DFT results

crystal & symmetry & system & theory & remark & result \\
\hline
Al2 Se1 Si1 & I$\bar{4}$2d & phosphorus on the silicon site, 1 out of 8 & r2SCAN+SOC & - & substitution energy -0.60 eV \\
montebrasite (LiHAlPO5) & - & Sn-for-P substitution (Sn_P), on 1 of 4 sublattice sites & DFT-r2SCAN & - & substitution energy 7.12 eV \\
Al1 Fe1 Mn1 W1 & F$\bar{4}$3m & (110) surface, thickness t = 6.2 Å & DFT-PBEsol & - & net moment 0.44 μB per atom \\
Co2Pt3Cu7 & Cmmm & - & EAM (force field) & - & transverse speed of sound in a polycrystal 1.979 km/s; elastic Debye temperature 290.4 K \\
RbPdF6 & R-3m & - & HSE03 & doubtful: the cells may be in different spin or electronic states, so their differences needn't come from the stated change & density of states within about 0.2 eV of the Fermi level 0.839 states/eV per atom \\
Co1 O2 Pt1 & R$\bar{3}$m & gallium on the platinum site, 1 out of 7 & DFT-r2SCAN & - & substitution energy -1.43 eV \\
stannite Cu2HgSiTe4 & I-42m & Sn substituting for Hg, 1 in 4 & PBEsol+D3(BJ) & doubtful & net spin moment of the cell 0.002 μB \\
PtAl2In2Ga & P-4m2 & - & MACE-MPA-0 (machine-learned potential) & - & shear modulus (Hill average) 21.32 GPa; Young's modulus (Hill average) 58.00 GPa; energy of mixing from PtAl4Ga and PtIn4Ga in the P4/mmm structure 75.25 meV/atom; Poisson's ratio (Hill average) 0.360; longitudinal speed of sound in a polycrystal 3.666 km/s; transverse speed of sound in a polycrystal 1.712 km/s \\
Bi1 Te1 Y2 & R$\bar{3}$m & (11$\bar{2}$0) surface, thickness t = 10.9 Å & DFT-HSE06 & - & theoretical band gap 0.00 eV \\
Cu1 Ge2 Ta1 & P4/nmm & neutral germanium-site vacancy (next to 4 Cu and 4 Ta), simulation box of 32 atoms & DFT-r2SCAN & - & density of states within about 0.4 eV of the Fermi level 0.265 states/eV per atom \\
Ga1 Hg1 V1 Zn1 & Pmmm & - & BEEF-vdW & - & volume 16.5 Å³ per atom \\
Ni2 Se1 Y2 & R$\bar{3}$m & (10$\bar{1}$1) surface, thickness t = 13.4 Å & DFT-HSE06 & - & density of states within about 0.2 eV of the Fermi level 0.354 states/eV per atom; spin polarisation near the Fermi level 10.38 %; largest spin moment on one atom 0.606 μB \\